First-principles data

According to r2SCAN, Sc2RhZn (Pmma) has an interband contribution to ε_2 at 3 eV of 9.7 and an interband contribution to ε_2 at 5 eV of 10.
At the r2SCAN level, ZnAl₁₀O₁₆ (R3m) shows an average partial charge on zinc by Bader partitioning of 1.33 e, an average partial charge on aluminum by Bader partitioning of 2.58 e and an average partial charge on oxygen by Bader partitioning of -1.70 e.
According to r2SCAN+U shifted to the HSE06 gap, Cu2FeOCl2 (Cmc21) has a refractive index along the a axis at 589 nm of 2.12, a n (E ∥ b, λ = 589 nm) of 2.17 and a refractive index along the c axis at 589 nm of 2.16.
According to r2SCAN+rVV10, MnSn₃Se₄ (Cmmm) has a magnetic moment per atom of 0.00 μB/atom.
According to r2SCAN, Zr2TaC3 (I4/mmm) has an interband contribution to ε_2 at 3 eV of 12 and an interband contribution to ε_2 at 5 eV of 11.
At the r2SCAN+rVV10 level, HfBi4 (P4/mcc) shows a ΔE_f of -0.01 eV per atom.
At the r2SCAN level, Zr(SeO₄)₂ (Pnma) shows a hole effective mass along b of 1.9 m₀, an effective mass of holes in the a direction of 3.2 m₀ and an effective mass of holes in the c direction of 16 m₀.
At the r2SCAN+rVV10 level, CuAlSe₂ (copper aluminum diselenide) (P4₂/m) shows an E_hull of 147 meV atom⁻¹, a cohesive energy of the solid of 3.91 eV per atom and a crystal density of 4.13 g/cc. Experimentally, CuAlSe2 (chalcopyrite, I-42d) has a density of 4.7 g/cm³.